Simulation summary

Calculations on CH3CHC* dissociation to CH2CHC* + H* at the (111) surface of nickel with rev-vdW-DF2 yield a carbon-hydrogen distance in the activated complex (bond being broken) of 1.55 angstrom, a magnitude of the imaginary frequency at the transition state in the rigid-slab approximation of 993 cm^-1, a net adsorbate charge at the transition state from Bader analysis of -0.51 e and an E_ZPE(TS) − E_ZPE(IS) of -0.17 eV. With rev-vdW-DF2, we obtain for CH3C(CH)O* dissociation to CH3C(C)O* + H* at the (110) surface of molybdenum a carbon-hydrogen distance in the activated complex (bond being broken) of 1.56 angstrom, a magnitude of the imaginary frequency at the transition state in the rigid-slab approximation of 885 cm^-1, a net adsorbate charge at the transition state from Bader analysis of -1.47 e and an E_ZPE(TS) − E_ZPE(IS) of -0.12 eV. Calculations on the reaction CH3CH2CH2* → CH3CH2CH* + H* on Si-terminated TiSi(210) (axes b < c < a) with rev-vdW-DF2 (remark: the barrier may be too low, as DFT didn't follow the whole path) yield a carbon-hydrogen distance in the activated complex (bond being broken) of 1.62 angstrom, a magnitude of the imaginary frequency at the transition state in the rigid-slab approximation of 605 cm^-1, a net adsorbate charge at the transition state from Bader analysis of -1.28 e and an E_ZPE(TS) − E_ZPE(IS) of -0.15 eV. Calculations on Ru(C2H5)* dissociation to Ru(C2H4)* + H* at the (10-11) surface of ruthenium with rev-vdW-DF2 (remark: the barrier may be too low, as DFT didn't follow the whole path) yield a carbon-hydrogen distance in the activated complex (bond being broken) of 1.56 angstrom, a magnitude of the imaginary frequency at the transition state in the rigid-slab approximation of 816 cm^-1, a net adsorbate charge at the transition state from Bader analysis of 0.05 e and an E_ZPE(TS) − E_ZPE(IS) of -0.11 eV. Calculations on the reaction Cu(iPr-amd)* → Cu(CH3CH(CH2)NC(CH3)NCH(CH3)CH3)* + H* on Al-terminated θ-CuAl2(001) precovered with 3.8 CH3 per nm² (1.83 nm² cell, iPr-amd: N,N'-diisopropylacetamidinate) with rev-vdW-DF2 (remark: the surface itself rearranges; the search may have missed a lower arrangement of the layer) yield a carbon-hydrogen distance in the activated complex (bond being broken) of 1.58 angstrom, a magnitude of the imaginary frequency at the transition state in the rigid-slab approximation of 1256 cm^-1, a net adsorbate charge at the transition state from Bader analysis of -1.96 e and an E_ZPE(TS) − E_ZPE(IS) of -0.19 eV. With rev-vdW-DF2, we obtain for the reaction Rh(EtCp)(chd)* → Rh(cyclo[C(CHCH3)CHCHCHCH])(chd)* + H* on Rh(111) (chd: 1,3-cyclohexadiene) a carbon-hydrogen distance in the activated complex (bond being broken) of 1.43 angstrom, a magnitude of the imaginary frequency at the transition state in the rigid-slab approximation of 814 cm^-1, a net adsorbate charge at the transition state from Bader analysis of 0.16 e and an E_ZPE(TS) − E_ZPE(IS) of -0.14 eV. Calculations on HCO* dissociation to CO* + H* at the (0001) surface of cobalt with rev-vdW-DF2 (remark: the saddle is mainly another motion than the bond's breaking) yield a carbon-hydrogen distance in the activated complex (bond being broken) of 1.12 angstrom, a magnitude of the imaginary frequency at the transition state in the rigid-slab approximation of 170 cm^-1, a net adsorbate charge at the transition state from Bader analysis of -0.59 e and an E_ZPE(TS) − E_ZPE(IS) of -0.06 eV. With rev-vdW-DF2, we obtain for the decomposition step of surface-bound cyclic C(CH2CH3)CH2CH2CH2CH to cyclic C(CH2CH3)CH2CH2CHCH plus adsorbed H on Ir(111) a carbon-hydrogen distance in the activated complex (bond being broken) of 1.49 angstrom, a magnitude of the imaginary frequency at the transition state in the rigid-slab approximation of 690 cm^-1, a net adsorbate charge at the transition state from Bader analysis of -0.03 e and an E_ZPE(TS) − E_ZPE(IS) of -0.13 eV. With rev-vdW-DF2, we obtain for the reaction iPr-amd* → CH3CH(CH2)NC(CH3)NCH(CH3)CH3* + H* on Al/Ni-terminated NiAl(110) (iPr-amd: N,N'-diisopropylacetamidinate) a carbon-hydrogen distance in the activated complex (bond being broken) of 1.56 angstrom, a magnitude of the imaginary frequency at the transition state in the rigid-slab approximation of 1021 cm^-1, a net adsorbate charge at the transition state from Bader analysis of -1.18 e and an E_ZPE(TS) − E_ZPE(IS) of -0.14 eV. With rev-vdW-DF2, we obtain for the reaction CH3C(CH3)N* → CH3C(CH2)N* + H* on Co/Si-terminated CoSi(100) a carbon-hydrogen distance in the activated complex (bond being broken) of 2.08 angstrom, a magnitude of the imaginary frequency at the transition state in the rigid-slab approximation of 123 cm^-1, a net adsorbate charge at the transition state from Bader analysis of -1.09 e and an E_ZPE(TS) − E_ZPE(IS) of -0.16 eV. Calculations on the loss of one H atom from adsorbed CH2CCCHCHC to the Al/Ir-terminated IrAl(110) surface, leaving CHCCCHCHC* and H* with rev-vdW-DF2 yield a carbon-hydrogen distance in the activated complex (bond being broken) of 1.48 angstrom, a magnitude of the imaginary frequency at the transition state in the rigid-slab approximation of 728 cm^-1, a net adsorbate charge at the transition state from Bader analysis of -1.99 e and an E_ZPE(TS) − E_ZPE(IS) of -0.21 eV. Calculations on the reaction cyclo[CH2CH2CHCHCH]* → CpH* + H* on Si/Ti-terminated C54-TiSi2(131) (axes a < b < c) with rev-vdW-DF2 yield a carbon-hydrogen distance in the activated complex (bond being broken) of 1.73 angstrom, a magnitude of the imaginary frequency at the transition state in the rigid-slab approximation of 544 cm^-1, a net adsorbate charge at the transition state from Bader analysis of -1.09 e and an E_ZPE(TS) − E_ZPE(IS) of -0.15 eV. Calculations on the reaction CH3N(CH)CH3* → CH3N(CH)CH2* + H* on Ni-terminated δ-Ni2Si(100) (axes b < a < c) with rev-vdW-DF2 yield a carbon-hydrogen distance in the activated complex (bond being broken) of 1.59 angstrom, a magnitude of the imaginary frequency at the transition state in the rigid-slab approximation of 945 cm^-1, a net adsorbate charge at the transition state from Bader analysis of -0.10 e and an E_ZPE(TS) − E_ZPE(IS) of -0.15 eV. With rev-vdW-DF2, we obtain for the cyclo[CH(CH2CH3)CH2CH2CH2CH2](a) → cyclo[C(CH2CH3)CH2CH2CH2CH2](a) + H(a) step on a RuAl(100) slab with Al termination a carbon-hydrogen distance in the activated complex (bond being broken) of 1.58 angstrom, a magnitude of the imaginary frequency at the transition state in the rigid-slab approximation of 1269 cm^-1, a net adsorbate charge at the transition state from Bader analysis of -0.74 e and an E_ZPE(TS) − E_ZPE(IS) of -0.17 eV. With rev-vdW-DF2, we obtain for the reaction CH3N* → CH2N* + H* on Al/Rh-terminated RhAl(110) a carbon-hydrogen distance in the activated complex (bond being broken) of 1.54 angstrom, a magnitude of the imaginary frequency at the transition state in the rigid-slab approximation of 774 cm^-1, a net adsorbate charge at the transition state from Bader analysis of -0.87 e and an E_ZPE(TS) − E_ZPE(IS) of -0.14 eV. Calculations on the reaction cyclo[CH2CHCHCHCHCH]* → C6H6* + H* on W(110) with rev-vdW-DF2 yield a carbon-hydrogen distance in the activated complex (bond being broken) of 1.42 angstrom, a magnitude of the imaginary frequency at the transition state in the rigid-slab approximation of 839 cm^-1, a net adsorbate charge at the transition state from Bader analysis of -1.14 e and an E_ZPE(TS) − E_ZPE(IS) of -0.10 eV.